Simulation summary

RPBE//rev-vdW-DF2 predicts that the reaction BCl* → B* + Cl* on Ru(0001) has an activation barrier from the adsorbed reactant of 0.89 eV.
RPBE//rev-vdW-DF2 predicts that the reaction MoO(PhEt)* → Mo(PhEt)* + O* on Mo(321) (PhEt: ethylbenzene) has an activation barrier from the adsorbed reactant of 0.90 eV.
optB88-vdW//rev-vdW-DF2 predicts that the dissociation of adsorbed CF2C(O)O into adsorbed CFC(O)O and F on Ir(111) (remark: the same calculation in rev-vdW-DF2 missed its lab check) has an activation barrier from the adsorbed reactant of 0.40 eV.
RPBE//rev-vdW-DF2 predicts that the reaction NH2* → NH* + H* on Al/Rh-terminated RhAl(110) has an activation barrier from the adsorbed reactant of 1.06 eV.
optB88-vdW//rev-vdW-DF2 gives the reaction cyclo[CCHCHCHCH]* → CHCHCHCCH* on Si-terminated MnP-type RhSi(011) (axes b < a < c) (remark: the same calculation in rev-vdW-DF2 missed its lab check) an activation barrier from the adsorbed reactant of 1.42 eV.
r²SCAN+rVV10//rev-vdW-DF2 predicts that the decomposition of surface-bound B2 to 2 surface-bound boron atoms on the Rh(111) facet (remark: the same calculation in rev-vdW-DF2 missed its lab check; the slab's lower magnetic state isn't used) has an activation barrier from the adsorbed reactant of 0.61 eV.
rev-vdW-DF2 gives SiF2I2* → SiF2I* + I* on the Si-terminated tetragonal MoSi2(112) surface (remark: this method missed its lab check) an activation barrier from the adsorbed reactant of 0.23 eV and an energy of the transition state relative to the gas-phase reactant of -0.32 eV.